Calculated properties

- organosilicate glass (SiCOH) in porous form (methyl:Si = 2:3, cell formula Si₂₇C₁₈O₄₅H₅₄), reaction Si-O + H2O → Si-OH + H-O of one molecule with one Si-O bond, pre-reaction complex at one 1.61 Å bond chosen for a low-energy transition state, attacked Si bonded to 4 O, leaving O bonded to 2 Si, Si–O–Si angle 133°: r2SCAN+rVV10 (remark: the glass is a bond-switching model) distance between the attacked Si and the leaving O 1.62 Å, distance between the attacked Si and the O of the molecule 3.99 Å, separation of the migrating hydrogen from the molecule-derived oxygen 0.97 Å, O···H distance (leaving atom to transferred atom) 2.14 Å